First-principles data

According to a mean-field microkinetic model on r2SCAN+rVV10//rev-vdW-DF2 (worse than guessing on published processes), ABC-type thermal ALD of Ru on Ru(0001) (A = RuCl₄, B = NH₃, C = H₂) (doses: 10 Pa for 2 s then 100 Pa for 10 s then 100 Pa for 10 s, with 5 s purges) (remark: this model missed its lab check; the precursor may be bound too weakly, as this method favours another spin; unlimited, CVD-like growth from an endless supply of gas; the outcome rests on a by-product's vapour pressure, which is very unsure) has a net growth per cycle (GPC) of Ru at 400 °C of 3.0 atoms/nm².